{"formula": "gaseous AlH2(NEtMe)", "case": "name: (ethylmethylamido)dihydridoaluminium", "xc": "binary-encounter-Bethe (BEB) theory on G0W0 levels//ωB97X-D3(BJ)", "remark": "not checked against measurements", "total cross section for ionization by electron impact at 10 eV [Å²]": 0.199, "total cross section for ionization by electron impact at 12 eV [Å²]": 0.685, "total cross section for ionization by electron impact at 15 eV [Å²]": 2.36, "total cross section for ionization by electron impact at 20 eV [Å²]": 6.01, "total cross section for ionization by electron impact at 30 eV [Å²]": 11.0, "total cross section for ionization by electron impact at 50 eV [Å²]": 14.8}
{"formula": "gaseous FeH2(CO)", "case": "name: carbonyldihydridoiron", "xc": "binary-encounter-Bethe (BEB) theory on G0W0 levels//ωB97X-D3(BJ)", "remark": "not checked against measurements; a ground state's spin is unsure", "total cross section for ionization by electron impact at 10 eV [Å²]": 0.0978, "total cross section for ionization by electron impact at 12 eV [Å²]": 0.578, "total cross section for ionization by electron impact at 15 eV [Å²]": 1.45, "total cross section for ionization by electron impact at 20 eV [Å²]": 2.83, "total cross section for ionization by electron impact at 30 eV [Å²]": 5.03, "total cross section for ionization by electron impact at 50 eV [Å²]": 6.92}
{"formula": "gaseous RhF", "case": "name: rhodium monofluoride", "xc": "binary-encounter-Bethe (BEB) theory on Hartree-Fock orbitals with an ωB97M-V threshold", "remark": "not checked against measurements", "total cross section for ionization by electron impact at 10 eV [Å²]": 0.0885, "total cross section for ionization by electron impact at 12 eV [Å²]": 0.433, "total cross section for ionization by electron impact at 15 eV [Å²]": 1.21, "total cross section for ionization by electron impact at 20 eV [Å²]": 2.69}
{"formula": "gaseous SiH2(NSi2H6)", "case": "name: (disilylamido)dihydridosilicon", "xc": "binary-encounter-Bethe (BEB) theory on G0W0 levels//ωB97X-D3(BJ)", "remark": "not checked against measurements", "total cross section for ionization by electron impact at 10 eV [Å²]": 0.276, "total cross section for ionization by electron impact at 12 eV [Å²]": 0.703, "total cross section for ionization by electron impact at 15 eV [Å²]": 2.61, "total cross section for ionization by electron impact at 20 eV [Å²]": 6.43, "total cross section for ionization by electron impact at 30 eV [Å²]": 11.5, "total cross section for ionization by electron impact at 50 eV [Å²]": 14.7}